First-principles data

Task: estimate the PBEsol result for the (100) surface of CrCoCu (Imm2) (6.2 Å film) (remark: doubtful).
Answer: N(E) within ~0.2 eV of EF 1.149 states/eV per atom

Task: estimate the r2SCAN result for the (101̄0) surface of hcp iridium (P6₃/mmc) (11.8 Å film).
Answer: N(E) within ~0.2 eV of EF 1.348 states/eV per atom

Q: What does RPBE give for the (001) surface of zirconium disilicide (Fddd) (6.7 Å film)?
A: The N(E) within ~0.2 eV of EF is 0.711 states/eV per atom.

Task: estimate the r2SCAN result for the (100) surface of Hf₄CN₂ (I4/mmm) (8.9 Å film).
Answer: N(E) within ~0.2 eV of EF 0.365 states/eV per atom

Task: estimate the PBE result for the (110) surface of B2 CoFe (Pm3̄m) (5.9 Å film).
Answer: N(E) within ~0.2 eV of EF 0.757 states/eV per atom, spin polarization P close to the Fermi level -53.67 % and maximum atom-resolved spin moment 2.812 μ_B

Task: estimate the r2SCAN result for fluorite-type nickel disilicide.
Answer: N(E) within ~0.2 eV of EF 0.271 states/eV per atom and average vF 6.649 10⁵ m/s

Task: estimate the WC result for the (11-20) surface of CoAg (R-3m) (6.8 Å film).
Answer: N(E) within ~0.2 eV of EF 1.129 states/eV per atom, spin polarization P close to the Fermi level -68.24 % and maximum atom-resolved spin moment 1.924 μ_B

Q: What does PBEsol give for TiTaGe2Si2 (C2)?
A: The N(E) within ~0.2 eV of EF is 0.292 states/eV per atom.

Q: What does PBEsol give for CuSnO₂ (P4mm)?
A: The N(E) within ~0.2 eV of EF is 0.480 states/eV per atom and the average vF is 3.063 10⁵ m/s.

Q: What does r2SCAN give for γ-TiCu?
A: The N(E) within ~0.2 eV of EF is 0.579 states/eV per atom and the average vF is 3.931 10⁵ m/s.

Q: What does PBEsol give for the (100) surface of Ru₃Ga (I4/mmm) (7.4 Å film)?
A: The N(E) within ~0.2 eV of EF is 1.424 states/eV per atom.

Q: What does r2SCAN+rVV10 give for a sheet of MoReSe4 (Cm) (1 layer)?
A: The N(E) within ~0.2 eV of EF is 0.407 states/eV per atom.

Task: estimate the PBEsol result for the (112̄0) surface of VNbC₂ (P6̄m2) (4.5 Å film).
Answer: N(E) within ~0.2 eV of EF 0.716 states/eV per atom

Task: estimate the LDA result for the (010) surface of Hf4CN (Cmmm) (15.2 Å film).
Answer: N(E) within ~0.2 eV of EF 0.643 states/eV per atom

Task: estimate the PBEsol result for the (101) surface of SrCo₂Ge₂ (I4/mmm) (11.2 Å film).
Answer: N(E) within ~0.2 eV of EF 0.639 states/eV per atom

Q: What does PBE give for the (010) surface of TiNbSiGe (Cm) (5.4 Å film)?
A: The N(E) within ~0.2 eV of EF is 0.582 states/eV per atom.

Task: estimate the r2SCAN result for the (100) surface of Sb2Te3 (Immm) (8.6 Å film) (remark: doubtful: the cells may differ in a second way, such as a distortion that only some of them made, so their differences needn't come from the stated change).
Answer: N(E) within ~0.2 eV of EF 0.401 states/eV per atom

Task: estimate the PBE+D3 result for a (110) film of Ca (about 14 Å thick, with Sr for the outermost Ca).
Answer: N(E) within ~0.2 eV of EF 1.346 states/eV per atom

Task: estimate the RPBE result for the (100) surface of Ti4CS (I-4m2) (6.7 Å film).
Answer: N(E) within ~0.2 eV of EF 0.802 states/eV per atom

Q: What does LDA give for the (100) surface of TaSiAs (P4/nmm) (3.5 Å film)?
A: The N(E) within ~0.2 eV of EF is 0.557 states/eV per atom.

Q: What does PBE give for the (010) surface of WZrSi₂ (Pmc2₁) (15.0 Å film)?
A: The N(E) within ~0.2 eV of EF is 0.680 states/eV per atom.

Task: estimate the LDA result for the (10-10) surface of WAl5 (P6322) (4.2 Å film).
Answer: N(E) within ~0.2 eV of EF 0.747 states/eV per atom

Q: What does PBEsol give for a slab cut parallel to the (101̄0) plane of Ag₃In (about 8 Å thick, with Sb for the outermost In) (remark: doubtful)?
A: The N(E) within ~0.2 eV of EF is 0.444 states/eV per atom.

Q: What does PBE give for the (010) surface of CrWB2 (Amm2) (7.6 Å film) (remark: doubtful)?
A: The N(E) within ~0.2 eV of EF is 0.742 states/eV per atom.